Simulation summary

According to vdW-DF2, Au5Se in P-62m, hexagonal has a formation energy from the elements of 0.13 eV per atom.
At the SevenNet-l3i5 (machine-learned potential) level, Co4Rh in I4/m, tetragonal shows a formation energy from the elements of 0.03 eV per atom.
According to r2SCAN, Cd3In2GaBi3S3 in Cm, monoclinic has a formation energy from the elements of -0.37 eV per atom.
At the HSE06 level, CuNbVO6 in P1, triclinic shows a formation energy from the elements of -2.14 eV per atom.
According to PBEsol+D3(BJ), In4AsPSb2 in I-4 (remark: doubtful: it includes the strain energy of another functional's geometry) has a formation energy from the elements of -0.05 eV per atom.
According to LDA, MgRuTe in F-43m has a formation energy from the elements of -0.11 eV per atom.
At the TM level, Zr6PtPd in Pm-3 shows a formation energy from the elements of -0.40 eV per atom.
At the PBEsol level, YAu2Ga3 in P6/mmm, hexagonal shows a formation energy from the elements of -0.48 eV per atom.